Computed values

1. rutile GeO$_{2}$ [P4$_{2}$/mnm, no. 136]: r2SCAN conduction-band effective mass 0.26 m₀
2. ScInN$_{2}$ [R$\bar{3}$m, no. 166], under uniaxial strain of -3% in the [0001] direction: MACE-MPA-0 (machine-learned potential) min. optical phonon freq. at Γ (imag. as negative) 106.6 cm^-1
3. LiNbO3-type MgSiO$_{3}$, under uniaxial strain of -1.5% in the [0001] direction: PBE strain energy E$_{s}$ 2.151 meV per atom, uniaxial stress (tension positive) -4.962 GPa
4. RbOH [P2$_{1}$/m, no. 11], under biaxial strain of -0.75% in the (010) plane: PBEsol lattice parameter along the a axis 4.119 Å, length of lattice vector b 4.141 Å, lattice parameter c 5.914 Å, ρ$_{calc}$ 3.484 g/cm^3, average nearest-neighbour interatomic distance 1.569 Å [measured: unstrained RbOH (P21/m): density 3.203 g/cm³ (284 K)]
5. Li$_{2}$Cu$_{2}$SnS$_{4}$ [I$\bar{4}$2m, no. 121]: PBEsol reciprocal of the direction-averaged inverse hole effective mass 0.234 m₀
6. TaNb$_{7}$N$_{8}$ [Pmm2, no. 25], under uniaxial strain of +1.5% in the [010] direction: r2SCAN theoretical bandgap energy 0.0 eV
7. zinc-blende ZnS [F-43m], -1.5% biaxial strain in the (001) plane: BLYP theoretical bandgap energy 1.8 eV [measured: unstrained ZnS (sphalerite, F-43m): band gap 3.54 eV (298 K)]
8. GaNbO$_{4}$ [P$\bar{4}$m2, no. 115]: PBEsol (remark: doubtful) reciprocal of the direction-averaged inverse hole effective mass 1.061 m₀
9. MgAl$_{2}$ [Fd$\bar{3}$m, no. 227]: PBE (remark: without LO-TO splitting) maximum zone-center phonon frequency (no LO-TO splitting) 434 cm^-1
10. Zr$_{2}$CSi [Pmmn, no. 59]: PBE volume 16 Å³/atom
11. YScIn2N4 [Cm]: LDA volume 12 Å³/atom
12. ScSbSe$_{2}$Te [R3m, no. 160]: LDA (remark: doubtful: it includes the strain energy of another functional's geometry) formation energy -0.8 eV atom⁻¹
13. Li2PdCd [Fm-3m], on the lattice of Li2PdAg: LDA (remark: doubtful) mean Fermi speed 9.341 10⁵ m/s
14. YReFe$_{2}$Si$_{2}$ [Cmmm, no. 65]: PBE magnetization M 0.5 μ_B/atom
15. HfZrGe2O8 [I-4], +3% biaxial strain in the (001) plane, other dimensions held: PBE theoretical smallest direct gap 3.483 eV
16. B$_{3}$NP$_{2}$ [P3m1, no. 156], under uniaxial strain of +1.5% in the [11$\bar{2}$0] direction: PBEsol reciprocal of the direction-averaged inverse hole effective mass 0.350 m₀